Compound  Symmetry  System  Functional  Remark  Conduction-band effective mass [m0]  measured
C8H4N2  P21/c  -  r²SCAN+D3(BJ)  -  2.34  -
chalcopyrite CuBSe2  -  at 12 gigapascals  PBEsol  -  0.40  -
BiNbO4  I41/a  on the lattice of BiVO4  PBEsol  -  0.98  -
KInSe2  R-3m  -  PBEsol  -  0.14  -
rhombohedral Y3AsO6  R-3  -  r²SCAN  -  2.95  -
tetragonal rutile SnO2  -  under biaxial strain of +1.5% in the (100) plane  HSE06  -  0.22  unstrained SnO2 (P42/mnm): electron mass = 0.3 m_e (density-of-states)
monoclinic K2CAs2  C2/m  -  HLE17  -  1.51  -
monoclinic LiLu2NbO6  P21/c  under biaxial strain of -1.6% in the (010) plane  HSE06  -  1.17  -
rhombohedral Sc3Y2Ga2N7  R3m  under biaxial strain of -1.2% in the (0001) plane  EV93  -  0.37  -
tetragonal TaO2  I41/a  -  optPBE-vdW  -  1.37  -
rhombohedral HfNF  R-3m  -  TASK  -  0.88  -
orthorhombic BaSr2CaS4  Cmmm  under biaxial strain of -3% in the (001) plane  TPSS  -  0.41  -
monoclinic PbTiAs2O8  C2/m  under biaxial strain of +1.5% in the (010) plane  HSE06  -  1.25  -
C5H4F2OS2  C2/c  -  r²SCAN+D3(BJ)-ATM  doubtful  2.25  -
anti-Ruddlesden–Popper Ca4As2O  -  under biaxial strain of -0.75% in the (100) plane  r²SCAN  -  0.29  -
trigonal CdHgZn4Se6  P3m1  -  HLE16  -  0.17  -
monoclinic CBr3F3Si  C2/m  at the lattice parameters of CCl3F3Si  vdW-DF-C09  -  1.40  -
tetragonal SiO2  I41/amd  -  PBEsol  -  0.42  SiO2 (amorphous): electron mass = 0.5 m_e (film, tunnelling effective mass, thermally grown thin oxide, Fowler-Nordheim tunnelling)
cubic Cs2NaYbCl6  Fm-3m  -  PBEsol  -  1.14  -
monoclinic BaGe3Te4  Pm  under biaxial strain of +1.5% in the (100) plane, other dimensions fixed  r²SCAN  -  0.33  -
monoclinic WO3  P21/c  -  r²SCAN  -  0.41  electron mass = 0.9 m_e (298 K, approximate value)
monoclinic C6Br4S4  P21/c  -  rVV10  -  1.63  -
trigonal PoAsBr  P3m1  -  HSE06+D3(BJ)  -  0.13  -
Pb4O2TeSe  Amm2  -  r²SCAN+rVV10  -  0.43  -
trigonal Mo2W2S7Te  P3m1  +0.8% uniaxial strain parallel to [11-20]  GFN1-xTB (tight binding)  -  0.58  -
rhombohedral Mg3HgZnSe5  R3m  -  r²SCAN  -  0.14  -
triclinic C8H5ClN4  P-1  at 1.5 gigapascals  HISS  doubtful  1.41  -
hexagonal BiSF  P63mc  -  GLLB-SC  -  0.63  -
CsScTe2  P63/mmc  on the lattice of RbScTe2  PBEsol  -  0.49  -
AsS  C2/c  at 3 GPa  r²SCAN+D3(BJ)  doubtful  0.68  -
tetragonal SrLa2Nb2O9  I4/mmm  -  r²SCAN  -  0.45  -
RbBiS2  R3m  -  WC  -  0.22  -